DFT results

[r2SCAN] AuPt3Hf4 (Pm, monoclinic): average volume per atom = 19.0 A^3/atom
[r2SCAN] MgSnSSe, nanosheet, biaxial in-plane strain ε = +1.5% (remark: doubtful): valence band maximum below the vacuum level = 5.96 eV
[SOGGA] BaNiGe2 (Cmcm): average DOS within approximately ±0.2 eV of the Fermi level = 0.640 states/eV per atom
[TPSS] cinnabar (HgS) (P3221): me* = 0.70 m_e; vs measured: HgS (β, F-43m): electron mass = 0.028 m_e
[EAM (force field)] Pt4AgNi2 (Imm2, orthorhombic): min. optical phonon freq. at Γ (imag. as negative) = 41.81 cm-1
[PBEsol] CuZrF6 (P-3): ΔHf = -2.78 eV per atom
[WC] TiWMn4 (F-43m): average DOS within approximately ±0.2 eV of the Fermi level = 1.608 states/eV per atom
[PBEsol] MnNi6Zn (P-6m2), -1.2% uniaxial strain along [1-100] (remark: doubtful): strain energy = 1.239 meV per atom
[PET-OMAD-S+D3(BJ) (machine-learned potential)] OsO2F4 (P61), +1% biaxial strain in the (0001) plane: average volume per atom = 14.4 A^3/atom
[PBEsol] Ho2CN2O2 (P-3m1), at 5 GPa: volumetric strain = -3.600 %
[GLLB-SC] PdSiSe3 (C2/m, monoclinic): me* = 0.38 m_e
[optB86b-vdW] GaPd6Ba2As (R-3m, rhombohedral): average DOS within approximately ±0.2 eV of the Fermi level = 0.330 states/eV per atom